DFT results

| Crystal | Space group | System | Theory | Remark | Result |
|---|---|---|---|---|---|
| Ca2RuAlO6 | Fm-3m | - | DFT (r2SCAN) | not the ground state | magnetic moment 0.3 μB per atom |
| Ta3TiV4Si4 | I4mm | - | PET-MAD-S 1.6 (machine-learned potential) | - | formation energy -0.7 eV per atom |
| AlCuNiNb | I-4m2 | - | hybrid DFT (HSE06) | - | density of states within about 0.4 eV of the Fermi level 0.378 states/eV per atom |
| MoSeTe | Imm2 | two-dimensional crystal, 2 monolayers | hybrid DFT (HSE06) | - | calculated band gap 1.5 eV |